Simulation summary

compound & case & functional & remark & result \\
\hline
one Ir atom on a perfect, vacancy-free 1H-NbS$_{2}$ ML sheet (freestanding) & transition state for permeation through the layer & rev-vdW-DF2 & - & distortion energy of the sheet 5.26 eV \\
clean TiN(100) & reaction Ru(tmm)(CO)3 → Ru(tmm)(CO)2* + CO* (Ru(tmm)(CO)3 = tricarbonyl(trimethylenemethane)ruthenium) at a full inhibitor layer of butylamine (bound by BuNH2 → C4H10N* + ½ H2; 5.6 per nm²), surface cell area 1.78 nm², p = 10 Pa & transition-state theory on r2SCAN+rVV10 & not checked against measurements; from a constrained structure, not a true saddle; its electronic state is in doubt; the final products' energy is unknown; with estimated vibrations & log10 of the site-normalized net reaction rate in s⁻¹ at 150 °C, with competing channels neglected -44.9; log10 of the site-normalized net reaction rate in s⁻¹ at 250 °C, with competing channels neglected -36.8; log10 of the site-normalized net reaction rate in s⁻¹ at 350 °C, with competing channels neglected -31.2 \\
gas-phase dissociative electron attachment e⁻ + MnCp(OH) → Mn(OH) + Cp⁻ & - & ωB97M-V//ωB97X-D3(BJ) & not checked against measurements & thermochemical threshold at 0 K 1.56 eV \\
CCCHCHCHO/Cu(111) & - & r2SCAN+rVV10//rev-vdW-DF2 & the same calculation in rev-vdW-DF2 missed its lab check & energy of formation from CH$_{4}$(g), H$_{2}$O(g) and H$_{2}$(g) 8.57 eV \\
gas-to-solid reaction forming one NiSi$_{2}$(s) from Ni(CO)$_{4}$(g) and 2 SiH$_{3}$CH$_{3}$(g), with 4 CO(g), 2 H$_{2}$(g) and 2 CH$_{4}$(g) as by-products & - & ωB97M-V with measured sublimation enthalpies and rev-vdW-DF2's formation energy of the solid & this method missed its lab check & enthalpy of reaction at 298 K -0.96 eV \\
gas-phase dissociation MoO2Cl(OEt) → MoO2(OEt) + Cl & - & r2SCAN-D4//ωB97X-D3(BJ) & not checked against measurements & bond dissociation energy at 0 K 4.45 eV \\
orthorhombic Pca2_1 ZrO$_{2}$ doped with Ge on 6.25% of the cation sites, with uncompensated vacancies on 3.12% of the O sites & zero pressure, one Zr$_{30}$Ge$_{2}$O$_{62}$ SQS & r2SCAN+rVV10 & - & effective coordination number of Ge 2.7; average bond distance of Ge to its bonded neighbors 1.943 angstrom; effective coordination number of Zr 6.5; average bond distance of Zr to its bonded neighbors 2.138 angstrom; effective coordination number of O 3.3; average bond distance of O to its bonded neighbors 2.130 angstrom \\
gas-phase reaction Sn(iPr)4 → SnH(iPr)3 + propene & - & ωB97M(2)//PBE0-D3(BJ) & not checked against measurements & one-step enthalpy of the transition state relative to the reactants at 298 K 317.1 kJ mol⁻¹ \\
one Bi atom on a free-standing octahedral (1T) TiS$_{2}$ monolayer missing one S atom from the upper face and a nearest S atom from the lower face & - & r2SCAN+rVV10 & this method missed its lab check; the empty opening is metastable & maximum binding energy over all sites, relative to the free atom (positive = bound) 1.96 eV; E$_{TS}$ (through-sheet penetration, free atom = 0) -0.55 eV; energy of the Bi atom at its global minimum site, bulk Bi as reference 0.58 eV; transition-state energy for passing through the sheet, relative to bulk Bi 2.00 eV; energy of the lowest-energy site referenced to the adatom on the pristine sheet -0.67 eV; energy difference between the penetration transition state and an adatom on the pristine sheet, positive if the transition state is higher 0.74 eV \\
a-In–Ga–Zn–O with cation ratio In:Ga:Zn = 1:3:6 & O atom (bonded to 2 Ga and 2 Zn; 3.65 Å from the defect) at interstitial H (charge -1; as H on metal; nearest metals Zn at 1.6 Å, Ga at 2.4 Å, Zn at 2.8 Å, Zn at 2.9 Å and Zn at 3.0 Å) & HSE06 on r2SCAN geometries & such values missed their lab check; a learned potential made the glass; usually not the lowest form at this charge & C_Q(¹⁷O) 4.37 MHz \\
the gas-phase dissociative ionization e⁻ + Hthd → thd + H⁺ + 2 e⁻ & parent molecule: 2,2,6,6-tetramethyl-3,5-heptanedione (enol), thd: the neutral radical of the 2,2,6,6-tetramethyl-3,5-heptanedionato ligand & PBE0-D3(BJ)//ωB97X-D3(BJ) & - & thermochemical threshold at 0 K 17.74 eV \\
aqueous half-reaction [MoO2(H2O)4]²⁺ + e⁻ ⇌ [MoO(OH)2(H2O)3]⁺ & - & PBE0-D3(BJ)/SMD//B3LYP-D4 with no outer waters and a literature proton hydration energy & the same calculation in ωB97M-V/SMD missed its lab check; the method's mean absolute error on like measurements is 0.38 V & standard potential E° vs. SHE 1.00 V \\
polar orthorhombic (Pca21) Hf$_{0.5}$Zr$_{0.5}$O$_{2}$ with Gd on 6.25% of the cation sites and compensating vacancies on 1.56% of the O sites & (111) film, +3% biaxial strain, Hf$_{15}$Zr$_{15}$Gd$_{2}$O$_{63}$ SQS cell, single domain, axis 1 = long axis, axis 3 ∥ P (fluorite reference) & r²SCAN & not checked against measurements; the polar phase is strongly distorted & C11 160 GPa; C22 319 GPa; C33 331 GPa; C23 77 GPa; C13 19 GPa; C12 31 GPa \\
monolayer NbOBr$_{2}$ in the NbOI$_{2}$ structure & at -2% strain along the metal-oxygen chain axis with the other axis held, in a form with no polar shift, on the polar form's lattice & r2SCAN+rVV10 & not checked against measurements; it has no polar well & ΔE relative to the polar phase 0.0 meV per 8-atom cell \\
the gas-phase reaction GaCl2(OMe) → GaHCl2 + HCHO & - & CCSD(T)//PBE0-D3(BJ) & not checked against measurements & enthalpy of reaction at 298 K 127.0 kJ mol⁻¹ \\
a-In–Ga–Zn–O with cation ratio In:Ga:Zn = 3:1:2 & In atom (bonded to 4 O and 1 H; to 5 O without the defect; 2.16 Å from the defect) at an O vacancy holding one H (charge +1; as H on metal; the missing O was bonded to 2 In and 1 Ga; nearest metals Ga at 1.8 Å, In at 2.2 Å, In at 2.4 Å, Ga at 3.4 Å and Zn at 3.5 Å) & LAK on r2SCAN geometries & such values missed their lab check, which had only other elements; a learned potential made the glass; the sign means little, as η is near 1 & QCC C_Q for In-115 132 MHz \\